{"formula": "PdRh2", "sg": "I4/mmm", "xc": "r2SCAN", "formation energy [eV per atom]": 0.07}
{"formula": "orthorhombic Ti₂GaB₃", "sg": "Imm2", "xc": "PBEsol", "formation energy [eV per atom]": -0.61}
{"formula": "CsLaSe2", "sg": "P-3m1", "xc": "LDA", "formation energy [eV per atom]": -1.77}
{"formula": "rhombohedral barium hexafluorostannate", "sg": "R3̄m", "xc": "optPBE-vdW", "formation energy [eV per atom]": -3.25}
{"formula": "orthorhombic Hf₂Ta₂C₃N", "sg": "Pmmm", "xc": "PBEsol", "formation energy [eV per atom]": -1.06}
{"formula": "orthorhombic WNi₂", "sg": "Immm", "xc": "r²SCAN+rVV10", "formation energy [eV per atom]": -0.04}
{"formula": "WZ aluminium arsenide", "xc": "r²SCAN+D3(BJ)", "formation energy [eV per atom]": -0.60, "experiment": "AlAs (F-43m): formation enthalpy = -27 kcal/mol"}
{"formula": "PbTiAlSnO6", "sg": "Pm", "xc": "LAK", "remark": "doubtful: it includes the strain energy of another functional's geometry", "formation energy [eV per atom]": -2.40}
{"formula": "cubic Nb₆SbAl", "sg": "Pm3̄", "xc": "PET-MAD-S 1.6 (machine-learned potential)", "formation energy [eV per atom]": -0.30}
{"formula": "orthorhombic Ta₃NbRu₂", "sg": "Amm2", "xc": "r2SCAN", "formation energy [eV per atom]": -0.31}
{"formula": "BaCaNi2Ru2Ge4", "sg": "C222", "xc": "MACE-MPA-0 (machine-learned potential)", "formation energy [eV per atom]": -0.46}
{"formula": "tetragonal HfCoGa₅", "sg": "P4/mmm", "xc": "HSE06", "formation energy [eV per atom]": -0.32}